Computed values

Within PBEsol, TaZnAl2 in I4/mmm, no. 139 is found to have a c13 of 67.62 GPa, a c33 of 276.0 GPa, a c44 of 101.7 GPa, a directionally averaged bare plasma frequency of 4.117 eV, an unscreened plasma energy in the basal plane of 4.239 eV and a Drude plasma energy ħω_p along the c axis of 3.862 eV.